With PET-MAD-S 1.6+D3(BJ) (machine-learned potential), we obtain for BiSbS3 in Pnma a ΔE_f of -0.46 eV per atom. Calculations on orthorhombic Hf2ZrSnO8 in No. 71 with PBEsol yield a ΔE_f of -3.06 eV per atom. Calculations on trigonal HfNb2CN2 in No. 164 with PBEsol yield a ΔE_f of -1.29 eV per atom. With PET-MAD-S 1.6+D3(BJ) (machine-learned potential), we obtain for monoclinic ScInAlN3 in No. 8 a ΔE_f of -1.15 eV per atom. Calculations on YSc3In2N6 in Pmmm with LDA (remark: doubtful: it includes the strain energy of another functional's geometry) yield a ΔE_f of -1.43 eV per atom. With SevenNet-l3i5 (machine-learned potential), we obtain for orthorhombic FeNi3B2 in No. 42 a ΔE_f of -0.30 eV per atom. With r²SCAN+rVV10, we obtain for orthorhombic In3Al2As5 in No. 44 (remark: doubtful: it includes the strain energy of another functional's geometry) a ΔE_f of -0.44 eV per atom. Calculations on rhombohedral NaLiTaNbO6 in No. 146 with SCAN (remark: doubtful: it includes the strain energy of another functional's geometry) yield a ΔE_f of -2.89 eV per atom.